First-principles data

| compound | symmetry | system | theory | remark | result |
|---|---|---|---|---|---|
| GaN | - | F-P pair (F(i)–P(N)), spin-polarized, total moment 0 μB at charge state +3 and 1 μB at charge state +2, not the lowest-energy structure but a metastable one at charge state +2 | HSE | it has rearranged away from the named sites; one charge is never the lowest (negative U); from an extrapolated curve; such barriers missed their lab check, and real ones can be far lower | classical activation energy for electron capture at charge +3, from the CC diagram 0.00 eV; Marcus barrier height for electron trapping at the defect with charge +3 0.01 eV; activation barrier for capture of a hole at charge +2, Marcus model 0.46 eV |
| Si | - | F-As pair (F(i)–As(Si)), net spin moment: 0 μB for charge +2, 1 μB for charge +1 | r²SCAN | one charge is never the lowest (negative U); the pair isn't bound at some charges; such barriers missed their lab check, and real ones can be far lower | classical hole-capture energy barrier from the crossing of the configuration-coordinate curves, initial charge +1 0.04 eV |
| ordered Hf0.5Zr0.5O2 | Pc | Ti-on-Hf substitution, net spin moment: 0 μB for charge 0, 1 μB for charge -1 | r²SCAN | from an extrapolated curve; such barriers missed their lab check, and real ones can be far lower | classical activation energy for electron capture at charge 0, from the CC diagram 0.03 eV |
| monoclinic HfO2 | P21/c | Y on Hf's site next to interstitial H, net spin 1 μB at charge -1 and 0 μB at charge -2, in a metastable form at charge -1 | DD-r2SCAN | one charge is never the lowest (negative U); the pair isn't bound at some charges; the host also self-traps holes; such barriers missed their lab check, and real ones can be far lower | classical hole-capture energy barrier from the crossing of the configuration-coordinate curves, initial charge -2 0.73 eV; activation barrier for capture of a hole at charge -2, Marcus model 0.24 eV |
| 4H-SiC | - | vacancy-Mg pair (V(Si)–Mg(Si)), Si_k–Si_k site pair, M(q = +1) = 1 μ_B, M(q = 0) = 0 μ_B | HISS | the spin is unsure; may be a broken-symmetry spin state; the same atoms are lower as another defect; from an extrapolated curve; such barriers missed their lab check, and real ones can be far lower | classical hole-capture energy barrier from the crossing of the configuration-coordinate curves, initial charge 0 0.01 eV |
| monoclinic ZrO2 | P2_1/c | C-on-O substitution, O site, CN = 3 (Zr), d_avg = 2.09 Å, M = 1 μB (q = +1), 0 μB (q = 0), metastable at q = 0 | DD-r2SCAN | one charge is never the lowest (negative U); such barriers missed their lab check, and real ones can be far lower | classical activation energy for electron capture at charge +1, from the CC diagram 0.30 eV; Marcus barrier height for electron trapping at the defect with charge +1 0.23 eV |
| beta-Si3N4 | - | H-Si pair (H(i)–Si(N)), N site, CN = 3 (Si), d_avg = 1.74 Å, M = 1 μB (q = -1), 0 μB (q = -2), metastable at q = -1 | DD-r2SCAN | one charge is never the lowest (negative U); the pair isn't bound at some charges; such barriers missed their lab check, and real ones can be far lower | classical activation energy for electron capture at charge -1, from the CC diagram 0.37 eV; Marcus barrier height for electron trapping at the defect with charge -1 0.49 eV; activation barrier for capture of a hole at charge -2, Marcus model 1.48 eV |
| rutile GeO2 | P42/mnm | Fe on Ge's site, net spin 3 μB at charge +1 and 2 μB at charge 0 | HSE | such barriers missed their lab check, and real ones can be far lower | classical hole-capture energy barrier from the crossing of the configuration-coordinate curves, initial charge 0 0.08 eV; activation barrier for capture of a hole at charge 0, Marcus model 0.08 eV |
| AlN | - | Mo-on-Al substitution, net spin moment: 1 μB for charge +2, 2 μB for charge +1 | HISS | from an extrapolated curve; such barriers missed their lab check, and real ones can be far lower | classical hole-capture energy barrier from the crossing of the configuration-coordinate curves, initial charge +1 0.32 eV |
| β-Ga2O3 | - | P-on-O substitution, O site surrounded by 4 Ga atoms averaging 2.01 Å away, m_tot(q = +4) = 1 μB, m_tot(q = +3) = 0 μB | HISS | it has rearranged away from the named sites; one charge is never the lowest (negative U); the same atoms are lower as another defect; an unsure charge correction; one vibration describes it poorly; the host also self-traps holes; such barriers missed their lab check, and real ones can be far lower | classical hole-capture energy barrier from the crossing of the configuration-coordinate curves, initial charge +3 0.19 eV; activation barrier for capture of a hole at charge +3, Marcus model 0.02 eV |
| α-quartz SiO2 | P3_221 | vacancy-F pair (V(O)–F(O)), spin-polarized, total moment 1 μB at charge state +2 and 0 μB at charge state +1, not the lowest-energy structure but a metastable one at charge state +1 | DD-r2SCAN | one charge is never the lowest (negative U); the pair isn't bound at some charges; such barriers missed their lab check, and real ones can be far lower | classical hole-capture energy barrier from the crossing of the configuration-coordinate curves, initial charge +1 1.88 eV; activation barrier for capture of a hole at charge +1, Marcus model 0.76 eV |
| rhombohedral perovskite AlLaO3 | - | Co-on-Al substitution, spin-polarized, total moment 0 μB at charge state 0 and 1 μB at charge state -1, not the lowest-energy structure but a metastable one at charge state -1 | r²SCAN | a lower electronic state was found; from an extrapolated curve; such barriers missed their lab check, and real ones can be far lower | classical activation energy for electron capture at charge 0, from the CC diagram 0.03 eV |
| wurtzite ZnO | P63mc | Cu on Zn's site next to a vacancy of O, net spin 1 μB at charge +2 and 0 μB at charge +1 | HISS | such barriers missed their lab check, and real ones can be far lower | classical activation energy for electron capture at charge +2, from the CC diagram 0.07 eV; Marcus barrier height for electron trapping at the defect with charge +2 0.05 eV; activation barrier for capture of a hole at charge +1, Marcus model 0.33 eV |
| cubic In2O3 | - | vacancy-Mg pair (V(In)–Mg(In)), 6-fold O-coordinated In site (mean distance 2.18 Å) and 6-fold O-coordinated In site (mean distance 2.19 Å), total magnetic moment 2 μB for q = 0 and 1 μB for q = -1 | HSE | the carrier changes its orbital on the way; one vibration describes it poorly; the host also self-traps holes; from an extrapolated curve; such barriers missed their lab check, and real ones can be far lower | classical hole-capture energy barrier from the crossing of the configuration-coordinate curves, initial charge -1 0.00 eV; activation barrier for capture of a hole at charge -1, Marcus model 0.00 eV |
| zincblende Si0.5Ge0.5 | - | Cu-on-Si substitution, atomically ordered alloy, net magnetization 1 μB/cell (q = -2), 0 μB/cell (q = -3) | r²SCAN | one charge would lose its carrier to a band; from an extrapolated curve; such barriers missed their lab check, and real ones can be far lower | classical activation energy for electron capture at charge -2, from the CC diagram 0.10 eV |
| BN | F-43m | Cu on B's site, net spin 2 μB at charge 0 and 1 μB at charge -1, in a metastable form at charge 0 | DD-r2SCAN | the carrier changes its orbital on the way; from an extrapolated curve; such barriers missed their lab check, and real ones can be far lower | classical hole-capture energy barrier from the crossing of the configuration-coordinate curves, initial charge -1 1.92 eV |
| theta-Al2O3 | C2/m | Al-site vacancy, Al site surrounded by 4 O atoms averaging 1.77 Å away, m_tot(q = +2) = 3 μB, m_tot(q = +1) = 2 μB | DD-r2SCAN | the same atoms are lower as another defect; the spin is unsure; such barriers missed their lab check, and real ones can be far lower | classical hole-capture energy barrier from the crossing of the configuration-coordinate curves, initial charge +1 0.02 eV; activation barrier for capture of a hole at charge +1, Marcus model 0.04 eV |
| anatase (TiO2) | - | Co-on-Ti substitution, spin-polarized, total moment 3 μB at charge state +2 and 2 μB at charge state +1, not the lowest-energy structure but a metastable one at charge state +2 | DD-r2SCAN | the same atoms are lower as another defect; from an extrapolated curve; such barriers missed their lab check, and real ones can be far lower | classical activation energy for electron capture at charge +2, from the CC diagram 1.36 eV; Marcus barrier height for electron trapping at the defect with charge +2 1.14 eV |
| GaAs | - | vacancy-Si pair (V(As)–Si(As)), net spin moment: 0 μB for charge 0, 1 μB for charge -1 | r²SCAN | one charge is never the lowest (negative U); such barriers missed their lab check, and real ones can be far lower | classical activation energy for electron capture at charge 0, from the CC diagram 0.06 eV; Marcus barrier height for electron trapping at the defect with charge 0 0.05 eV |